Simulation summary

Q: What does HSE06-D3//r²SCAN+rVV10 give for Si(NCO)₄ adsorbed on silanol-terminated α-cristobalite SiO₂(101), 4.9 single (non-geminal) silanols per nm² (coverage 0.61 per nm², intact) (remark: the same calculation in r2SCAN+rVV10 missed its lab check)?
A: The E_slab+ads − E_slab − E_ads,free is -0.95 eV.

Task: estimate the r²SCAN+rVV10 result for iPrOH adsorbed on Ru(0001), with a full layer of H in fcc hollows (coverage 0.99 per nm², intact) (remark: not checked against measurements).
Answer: E_slab+ads − E_slab − E_ads,free -0.43 eV

Q: What does r²SCAN+rVV10//rev-vdW-DF2 give for Al(C₂H₅)₃ adsorbed on the C₂H₅-precovered Al-terminated θ-CuAl₂(001) surface (4.1 C₂H₅/nm²) (1.46 nm² cell) (remark: the same calculation in rev-vdW-DF2 missed its lab check on clean surfaces; the surface itself rearranges)?
A: The chemisorption or physisorption energy (negative if bound) is -0.69 eV.

Task: estimate the rev-vdW-DF2//r²SCAN+rVV10 result for SiCl₄ adsorbate on a substrate-free WSe₂ monolayer (coverage 0.66 per nm², intact) (remark: not checked against measurements).
Answer: E_slab+ads − E_slab − E_ads,free -0.35 eV